{"compound": "BaPdF4", "space_group": "I4/mcm, No. 140", "system": "neutral H_i, 24-atom simulation cell", "method": "PW91", "total magnetization of the cell [Bohr magnetons]": 1, "max. atomic spin moment m_s [Bohr magnetons]": 0.811}
{"compound": "PbSi5C6", "space_group": "P3m1, No. 156", "system": "B_Si (site 3 of 5), sublattice concentration 1/15", "method": "DFT (PBE)", "remark": "doubtful", "total magnetization of the cell [Bohr magnetons]": 0.193, "max. atomic spin moment m_s [Bohr magnetons]": 0.026}
{"compound": "In2SeS", "space_group": "P-6m2", "system": "I substituting for Se, 1 in 8", "method": "DFT (LDA)", "remark": "doubtful: the moment doesn't fit the electron count, so bands are partly filled on this k-mesh", "total magnetization of the cell [Bohr magnetons]": 0.556, "max. atomic spin moment m_s [Bohr magnetons]": 0.081}
{"compound": "rhombohedral BaTiO3", "space_group": "R3m, No. 160", "system": "neutral v_Ti, 35-atom simulation cell", "method": "DFT (PBE)", "remark": "doubtful", "total magnetization of the cell [Bohr magnetons]": 4}